ωB97X-D3(BJ) run on the gas-phase ligand exchange Rh(Me-amd)(CO)2 + GeH4 → RhH(CO)2 + GeH3N(C(CH3)(NCH3))(CH3), Me-amd: N,N'-dimethylacetamidinate finished: Rh-H distance (new bond in the first product) = 1.52 Å, Rh-H Mayer bond order (new bond in the first product) = 0.92, Hirshfeld charge on the Rh in the first product = 0.08 e, Ge-N distance (new bond in the second product) = 1.87 Å, Ge-N Mayer bond order (new bond in the second product) = 1.03, Hirshfeld charge on the Ge in the second product = 0.33 e